bare monoclinic-phase HfO2 (001) substrate, Si atom (in C6H15O3Si; bonded to 3 O, and to O of the surface) of reacted Si(OEt)4 (split into C6H15O3Si (on Hf and O) and C2H5O (on Hf)), areal coverage of 0.95 per square nanometer
functional: r2SCAN on r2SCAN+rVV10 geometries
remark: the surface is metastable, as it has a lower form; other products may be lower
initial-state Bader charge of Si (no core hole): 3.19 e
Bader charge on core-ionised Si, counting the hole's positive charge: 3.40 e
Bader electrons gained by the adsorbate upon core-hole creation (overestimates the charge transfer): 0.28

quartz (SiO2) (P3_221, #154), Hf_{Si}-Cu_{i} associate, charge state +1
functional: r²SCAN
mean Bader charge on 2 Si atoms at 3.8 Å from the defect centre: 3.25 e
mean Bader charge on 3 Si atoms at 4.1 Å from the defect centre: 3.26 e
Bader charge on a single O atom at 5.2 Å from the defect centre: -1.62 e

H-terminated Si(100)-(2×1) (one H per dimer atom), surface Si atom (bonded to H and 2 Si, and to Ni of the adsorbate; 0.3 Å above the adsorbate-free surface's top heavy atom) beside the adsorbed product of the step Si-H* + NiCp2 → Si-Ni(C5H5)* + CpH, areal coverage of 0.85 per square nanometer
functional: r2SCAN on r2SCAN+rVV10 geometries
remark: the product may have lower forms
initial-state Bader charge of Si (no core hole): 0.83 e
Bader charge on core-ionised Si, counting the hole's positive charge: -0.42 e

4H-SiC, Mg_{Si}-P_{C} associate, 4H polytype, charge -1, on the C site with 4 Si at 1.89 Å and the Si site with 4 C at 1.88 to 1.89 Å, atom: Si with 3 C at 1.86 to 1.88 Å and 1 P at 2.12 Å, 2.1 Å from the defect
functional: r²SCAN
ground-state partial charge on silicon from Bader analysis: 2.65 e
Si Bader charge variation ΔQ with respect to the perfect lattice: -0.08 e

(100)-oriented Si0.5Ge0.5 with a bare surface (tilted dimers, p(2×2) superstructure), Si atom (bonded to 2 N and 2 C) of intact adsorbed SiMe2(NMe2)2, areal coverage of 0.82 per square nanometer
functional: r2SCAN on r2SCAN+rVV10 geometries
remark: one random arrangement of the alloy; at best metastable, as a reacted form is lower
initial-state Bader charge of Si (no core hole): 2.90 e
Bader charge on core-ionised Si, counting the hole's positive charge: 2.26 e
Bader electrons gained by the adsorbate upon core-hole creation (overestimates the charge transfer): 0.16

TiSi2 (P6_222, #180), C40 type
functional: r²SCAN
Bader charge of Si on the site with 5 Si and 5 Ti neighbors: -0.61 e
q_Bader(Ti), 10-fold Si-coordinated site: 1.23 e